DFT results

LDA gives the (001) Au3Sc surface (space group Pmmn, orthorhombic) (10.0 Å film) a near-Fermi-level density of states (DOS, window half-width ≈ 0.2 eV) of 0.471 states/eV per atom. PET-MAD-S 1.6 (machine-learned potential) gives the (100) Ir2LaMg4 surface (space group P4_2/mnm, tetragonal) (4.2 Å film) a specific surface energy of 1.28 J m⁻². HISS predicts that the (110) AlZnY2 surface (space group Fm-3m, cubic) (10.0 Å film) (remark: doubtful: it includes the strain energy of another functional's geometry) has a specific surface energy of 1.24 J m⁻². r²SCAN predicts that the (11-20) surface of BaCa2Zn2Ga2 (space group R-3m) (11.4 Å film) has a specific surface energy of 0.84 J m⁻².